Calculated properties

compound & symmetry & theory & energy of mixing from TiCoPt2Al2 and TiNiPt2Al2 in the Amm2 structure [meV/atom] \\
\hline
Al$_4$CoNiPt$_4$Ti$_2$ & Cm, No. 8 & DFT (r2SCAN) & -0.015 \\